Calculations on the reactant complex of the gas-phase ligand exchange Al(CH3)2Cl + SnCl4 → Al(CH3)Cl2 + Sn(CH3)Cl3 (singlet) with ωB97X-D3(BJ) yield a Al-C distance (bond that the reaction breaks) of 1.94 Å, a Al-C Mayer bond order (bond that the reaction breaks) of 1.14, a Sn-Cl distance (bond that the reaction breaks) of 2.41 Å, a Sn-Cl Mayer bond order (bond that the reaction breaks) of 0.70, a Al-Cl distance (bond that the reaction forms) of 2.38 Å and a Al-Cl Mayer bond order (bond that the reaction forms) of 0.50. With ωB97X-D3(BJ), we obtain for the protonolysis reaction AlH(CH3)2(g) + H2O2(g) → AlH(CH3)(OOH)(g) + CH4(g) a Al-C distance (reacting bond in the first reactant) of 1.95 Å, a Al-C Mayer bond order (reacting bond in the first reactant) of 1.06, a Hirshfeld charge on the Al in the first reactant of 0.55 e, a H-O distance (reacting bond in the second reactant) of 0.97 Å and a H-O Mayer bond order (reacting bond in the second reactant) of 0.98. With ωB97X-D3(BJ), we obtain for the reactant complex of the gas-phase ligand exchange Ir(EtCp)(CO)2 + AlCl3 → IrCl(CO)2 + Al(EtCp)Cl2 (2S+1 = 1) a Al-C distance (bond that the reaction forms) of 3.15 Å and a Al-C Mayer bond order (bond that the reaction forms) of 0.07. With ωB97X-D3(BJ), we obtain for the proton-transfer transition state of the gas-phase ligand exchange Al(CH3)2Cl + CH3CH(CH3)OH → Al(CH3CH(CH3)O)(CH3)Cl + CH4 (S = 0 pathway) a Al-C distance (breaking bond) of 2.11 Å, a Al-C Mayer bond order (breaking bond) of 0.68, a H-O distance (breaking bond) of 1.21 Å, a H-O Mayer bond order (breaking bond) of 0.42, a Al-O distance (forming bond) of 1.84 Å and a Al-O Mayer bond order (forming bond) of 0.69. Calculations on the product complex of the gas-phase ligand exchange Al(CH3)2Cl + Al(N(CH3)2)3 → Al(N(CH3)2)(CH3)Cl + Al(N(CH3)2)2(CH3) (singlet) with ωB97X-D3(BJ) yield a Al-C distance (bond that the reaction forms) of 1.96 Å and a Al-C Mayer bond order (bond that the reaction forms) of 1.20. With ωB97X-D3(BJ), we obtain for the gas-phase protolysis Al(CH3CH(CH3)O)(CH3)2 + CH3C(O)OH → Al(CH3CH(CH3)O)(CH3C(O)O)(CH3) + CH4 a Al-C distance (reacting bond in the first reactant) of 1.95 Å, a Al-C Mayer bond order (reacting bond in the first reactant) of 1.08, a Hirshfeld charge on the Al in the first reactant of 0.61 e, a H-O distance (reacting bond in the second reactant) of 0.97 Å and a H-O Mayer bond order (reacting bond in the second reactant) of 0.95. Calculations on the protonolysis reaction Al(CH3)2Cl(g) + CH3SH(g) → Al(CH3S)(CH3)Cl(g) + CH4(g) with ωB97X-D3(BJ) yield a Al-C distance (reacting bond in the first reactant) of 1.94 Å, a Al-C Mayer bond order (reacting bond in the first reactant) of 1.10, a Hirshfeld charge on the Al in the first reactant of 0.58 e, a H-S distance (reacting bond in the second reactant) of 1.34 Å and a H-S Mayer bond order (reacting bond in the second reactant) of 0.98. Calculations on the protonolysis reaction Al(CH3O)(CH3)Cl(g) + CH3OH(g) → Al(CH3O)2Cl(g) + CH4(g) with ωB97X-D3(BJ) yield a Al-C distance (reacting bond in the first reactant) of 1.93 Å, a Al-C Mayer bond order (reacting bond in the first reactant) of 1.13, a Hirshfeld charge on the Al in the first reactant of 0.61 e, a H-O distance (reacting bond in the second reactant) of 0.96 Å and a H-O Mayer bond order (reacting bond in the second reactant) of 0.98. Calculations on the gas-phase adduct of Al(CH3)(NH2)2 with NH3 preceding protonolysis to Al(NH2)3 and CH4 (2S+1 = 1) with ωB97X-D3(BJ) yield a Al-C distance (bond that the reaction breaks) of 1.97 Å, a Al-C Mayer bond order (bond that the reaction breaks) of 1.07, a H-N distance (bond that the reaction breaks) of 1.01 Å, a H-N Mayer bond order (bond that the reaction breaks) of 0.96, a Al-N distance (bond that the reaction forms) of 2.08 Å and a Al-N Mayer bond order (bond that the reaction forms) of 0.48. Calculations on the gas-phase adduct of AlH(CH3)2 with PH3 preceding protonolysis to AlH(CH3)(PH2) and CH4 (2S+1 = 1) with ωB97X-D3(BJ) yield a Al-C distance (bond that the reaction breaks) of 1.97 Å, a Al-C Mayer bond order (bond that the reaction breaks) of 1.04, a H-P distance (bond that the reaction breaks) of 1.41 Å, a H-P Mayer bond order (bond that the reaction breaks) of 0.96, a Al-P distance (bond that the reaction forms) of 2.54 Å and a Al-P Mayer bond order (bond that the reaction forms) of 0.42. With ωB97X-D3(BJ), we obtain for the transition state of the gas-phase ligand exchange Ir(CH2CHCHCH2)Cp + Al(CH3)3 → Ir(CH2CHCHCH2)(CH3) + Al(CH3)2Cp (S = 0 pathway, step 2 of 2) a Al-C distance (bond that the reaction forms) of 2.16 Å and a Al-C Mayer bond order (bond that the reaction forms) of 0.95.